The band of the Si-O stretch of OH bonded to Hf and Si (mixed with the torsion of OH bonded to Si; 2 modes per cell) at the reacting site before the step Hf-O-H* + SiH(NMe2)3 → Hf-O-SiH(NMe2)2* + HNMe2 (earlier: HfCl4 binds at O-H and loses Cl as HCl, then H2O replaces the grafted group's Cl with OH, releasing HCl (three times)) on Q³ α-cristobalite SiO2(101) surface (4.9 SiOH nm⁻²) (supercell cross-section 1.6 nm²) was studied in rev-vdW-DF2 (remark: not checked against measurements), where its IR intensity per cell with the field normal to the surface equals 29 km/mol.